Ge1 Pd1 Pt1 Si1 (P21/m), -0.5% biaxial strain in the (100) plane by TPSS => N(E) within ~0.2 eV of E_F 0.263 states/eV per atom, E(ε) − E(0) 0.564 meV atom⁻¹, half-trace of the in-plane stress tensor (compression negative) -1.098 GPa
Al8 Ca1 Y1 (Cmmm), +2.4% uniaxial strain along [010] by DFT (PBE) => N(E) within ~0.2 eV of E_F 0.491 states/eV per atom, E(ε) − E(0) 2.022 meV atom⁻¹, σ_uniaxial (tensile > 0) 1.560 GPa
As1 Br1 Na1 Y1 (P4/mmm), -3% biaxial strain in the (001) plane by optB88-vdW (remark: doubtful) => N(E) within ~0.2 eV of E_F 0.030 states/eV per atom
γ-molybdenum monocarbide (P-6m2) by DFT (PBE) => N(E) within ~0.2 eV of E_F 0.216 states/eV per atom, mean carrier speed at the Fermi energy 5.510 10⁵ m/s